Calculated properties

Compound, Symmetry, Case, Method, Result
AgBS2, "P2_1, monoclinic", -, PBEsol, lattice constant a 4.362 Å; lattice constant b 4.588 Å; lattice constant c 7.135 Å; density 4.266 g/cm³; mean distance to the nearest neighbour 1.972 Å; β of the conventional cell 94.73 °
MgZnTl2F6, "Fm-3m, cubic", -, r2SCAN, lattice constant a 8.200 Å; density 7.379 g/cm³; mean distance to the nearest neighbour 2.208 Å
AgInBr2I2, "P1, triclinic", -, r2SCAN, lattice constant a 6.298 Å; lattice constant b 6.284 Å; lattice constant c 7.330 Å; density 4.451 g/cm³; mean distance to the nearest neighbour 2.642 Å; mean distance from In to its 4 nearest neighbours 2.642 Å
Cs2SeI4, "I4/mmm, tetragonal", -1.2% biaxial strain in the (001) plane, r2SCAN, lattice constant a 8.356 Å; lattice constant c 10.45 Å; density 3.881 g/cm³; mean distance to the nearest neighbour 3.150 Å; shortest distance from Se to its first shell of neighbours 2.832 Å; longest distance from Se to its first shell of neighbours 2.832 Å